r2SCAN with half a core hole gives an O atom (neighbours Zn at 1.94 Å (which has 4 O), Zn at 2.05 Å (4 O), In at 2.07 Å (5 O), Zn at 2.13 Å (4 O); 1.94 Å from the defect) at an O vacancy (charge +2; the missing O was bonded to 1 In, 1 Ga and 1 Zn; nearest metals Zn at 1.9 Å, In at 2.2 Å, Zn at 2.5 Å, Ga at 3.1 Å and Zn at 3.4 Å) in amorphous phase of InGaZnO$_4$ (270 K/ps quench) (1 eV smearing, energy calibration from the experimental ZnO peak position) (remark: such values missed their lab check; a learned potential made the glass; includes a lasting rearrangement of the glass) an onset of the O K-edge absorption (where the cross-section reaches 0.25 Mb) of 531.55 eV, a centroid of the O K-edge absorption (over 528 to 548 eV) of 538.87 eV, a peak energy of the O K-edge absorption (1st of 4 peaks) of 534.2 eV, a peak energy of the O K-edge absorption (2nd of 4 peaks) of 539.8 eV, a peak energy of the O K-edge absorption (3rd of 4 peaks) of 542.6 eV and a peak energy of the O K-edge absorption (4th of 4 peaks) of 545.0 eV.

LAK with a full core hole on r2SCAN geometries predicts that an O atom (neighbours Ga at 1.86 Å (which has 5 O), Ga at 1.90 Å (5 O), In at 2.27 Å (6 O)) in non-crystalline In–Ga–Zn oxide with [In]:[Ga]:[Zn] = 3:2:1 (quenched structure 8, no defects, broadening of 1 eV, energy axis shifted so the ZnO peak matches experiment) (remark: such values missed their lab check; a learned potential made the glass) has an onset of the O K-edge absorption (where the cross-section reaches 0.25 Mb) of 531.74 eV, a centroid of the O K-edge absorption (over 528 to 548 eV) of 538.93 eV, a peak energy of the O K-edge absorption (1st of 3 peaks) of 533.8 eV, a peak energy of the O K-edge absorption (2nd of 3 peaks) of 535.5 eV and a peak energy of the O K-edge absorption (3rd of 3 peaks) of 537.6 eV.